Task: estimate the GGA-PBEsol result for ordered BeCd₀.₅Hg₀.₅Te₂ (I4̄, No. 82).
Answer: bulk modulus 50 GPa